Simulation summary

According to r²SCAN+rVV10, a parallel bilayer of H-MoTe2 midway between AbA BcB and AbA CaC stacking (anions in capital letters, lowest plane first, gate-doped equally from both sides, carrier distribution at 300 K, atoms not allowed to move) (remark: not checked against measurements) has a change in electronic free energy on switching from AbA BcB stacking at a fixed doping of 3×10¹³ electrons per square centimetre of 18.20 meV per unit cell.
According to r²SCAN+rVV10, a parallel-stacked MoSe2-on-WSe2 heterobilayer in the AbA CaC configuration (planes listed from the bottom, A/B/C for anions, layers strained to share one in-plane unit cell, doped via symmetric top and back gates, Fermi-Dirac smearing of 300 K, atomic coordinates frozen) (remark: not checked against measurements) has a change in electronic free energy on switching from AbA BcB stacking at a fixed doping of 3×10¹³ electrons per square centimetre of 0.19 meV per unit cell.
At the LDA level, a bilayer of MoSSe (S-Mo-Se from the bottom) on MoSSe (Se-Mo-S from the bottom) midway between AbA BcB and AbA CaC stacking (anions in capital letters, lowest plane first, gate-doped equally from both sides, carrier distribution at 300 K, atoms not allowed to move) (remark: not checked against measurements) shows a change in electronic free energy on switching from AbA BcB stacking at a fixed doping of 3×10¹³ electrons per square centimetre of 21.29 meV per unit cell.
According to LDA, a parallel bilayer of MoSe2 midway between AbA BcB and AbA CaC stacking (sites lettered from the bottom, anions in capitals, doped by two symmetric gates, carriers at 300 K, atoms held fixed) (remark: not checked against measurements) has a change in electronic free energy on switching from AbA BcB stacking at a fixed doping of 3×10¹³ electrons per square centimetre of 20.33 meV per unit cell.